crystal	symmetry	case	theory	result
K₂WO₄	C2/m	under 6 GPa pressure	DFT (PBE)	harmonic average of the effective mass of holes over crystal directions 3.907 m_e
In₂Al₂S₅O	C2	+1% [100] uniaxial strain	DFT (PBEsol)	harmonic average of the effective mass of holes over crystal directions 1.074 m_e; E_strained − E_unstrained 0.528 meV atom⁻¹; σ (uniaxial, tension positive) 0.939 GPa